| Compound | System | Method | Remark | Activation barrier from the adsorbed reactant [eV] |
|---|---|---|---|---|
| Mo((CH3)3CN)2Cl2(ads) → Mo((CH3)3CN)Cl2(ads) + (CH3)3CN(ads) on the Mo(110) surface precovered with 6.8 Cl atoms per nm² | 1.75 nm² cell | rev-vdW-DF2 | this method missed its lab check on clean surfaces' barriers; a ligand has nearly left the adsorbed molecule | 0.73 |
| the reaction Ru(acac)3* → Ru(CH3C(O)CHC(CH2)O)(acac)2* + H* on Ru(10-15) precovered with 5.9 CO per nm² | 1.69 nm² cell, acac: acetylacetonate | RPBE//rev-vdW-DF2 | the reactant is unbound in this method, so this means little | 0.02 |
| decomposition of surface-bound CH2CH(CH2)O to surface-bound CH2CH(CH)O and hydrogen adatom on Rh(100) | - | r2SCAN+rVV10//rev-vdW-DF2 | the same calculation in rev-vdW-DF2 missed its lab check | 0.64 |